Calculated properties

- Li4NiGa2 (space group R-3m): r²SCAN ρ 3.88 g/cm³, energy above the lowest-energy combination of other phases 31 meV per atom, crystal binding energy relative to isolated atoms 2.64 eV/atom, total DOS at the Fermi energy 0.29 per eV per atom
- (ClF2)(PF6) (space group Pcca): r2SCAN+rVV10 ρ 2.89 g/cm³, energy above the lowest-energy combination of other phases -3 meV per atom, crystal binding energy relative to isolated atoms 3.19 eV/atom